## polar orthorhombic (Pca21) ZrO2 with Al on 6.25% of the cation sites and compensating vacancies on 1.56% of the O sites, clamped to the polar phase's (111) plane at 0% biaxial strain, in its own lowest orientation, one quasi-random Zr30Al2O63 cell
r2SCAN+rVV10 results
remark: not checked against measurements
computed band gap (counting any defect levels): 4.04 eV

## Si–Ge bond cleavage in SiH(GeH₃)(SiH₃)-GeH₃ (a cluster model of SiGe) by OH⁻ in aqueous solution, 1 M etchant, +3 explicit H2O, direct reaction, no adduct formed
PBE0-D3(BJ)/SMD//B3LYP-D4 results
remark: this method missed its lab check; ωB97M-V's barriers for Ge and SiGe are far above those from measured etch rates
Gibbs energy barrier at 25 °C (largest rise from the reactants or any minimum reached first): 71.7 kJ/mol
log10 of the Eyring rate per bond in s⁻¹ (25 °C, 1 mol/L of etchant): 0.2

## amorphous indium gallium zinc oxide with an atomic ratio of In:Ga:Zn = 4:2:3, O atom (bonded to 1 In, 1 Ga and 2 Zn; 3.12 Å from the defect) at interstitial H (charge +1; as a hydroxyl; nearest metals Zn at 2.3 Å, In at 2.4 Å, Ga at 2.5 Å, Zn at 2.7 Å and In at 3.0 Å)
r2SCAN results
remark: not checked against measurements; a learned potential made the glass; includes a lasting rearrangement of the glass; without the cell's charged background, about 0.2 eV higher per unit of positive charge; with the core hole its sign may differ
initial-state O 1s binding-energy shift (relative to its element's mean in the defect-free film): 0.87 eV
initial-state O 1s binding-energy shift (relative to the same atom without the defect): 0.04 eV

## gaseous RuOI2, name: diiodooxoruthenium
B2GP-PLYP-D3(BJ)//ωB97X-D3(BJ) results
remark: a ground state's spin is unsure
electronic energy of the triplet relative to the singlet: 0.27 eV

## PF₃* -> PF₂* + F* on PtSi(011) with Si termination, in the b < a < c setting
optB88-vdW//rev-vdW-DF2 results
remark: the same calculation in rev-vdW-DF2 missed its lab check
activation barrier from the adsorbed reactant: 0.70 eV
energy of the transition state relative to the gas-phase reactant: 0.24 eV

## hafnium silicate (HfSiO₄) (space group #141), nitrogen-on-oxygen substitution (NO), charge +2, spin 1/2, about C1 symmetry, nucleus: N with 1 O at 1.41 Å, 1 Si at 1.84 Å and 1 Hf at 2.19 Å, part of the defect and with the most spin
HSE06 results
remark: a lower, rearranged state exists
net p spin on the atom (in its PAW sphere): 0.550 electrons

## initially bare amorphous Al₂O₃ surface at an adsorbed HF coverage of 9.9 nm⁻², 1.11 nm² surface cell
r2SCAN+rVV10 results
remark: a rebuilt layer, which a real surface needn't reach; one patch of a glass that a learned potential made; the slab may be too thin
highest occupied level of the slab's upper half (relative to vacuum): -7.56 eV
lowest unoccupied level of the slab's upper half (relative to vacuum): -1.94 eV

## AlN(10-10) surface with each top-layer Al capped by one OH and each top-layer N by one H, band of the O-H stretch of weakly hydrogen-bonded OH bonded to Al (6 modes per cell), cell area 0.9 nm²
r2SCAN+rVV10 results
mean length of the stretching bonds: 0.965 Å
Cartesian force constant between the bond's two atoms (along the bond): 48.4 eV/Å²
hydrogen-bond length from H to O: 2.35 Å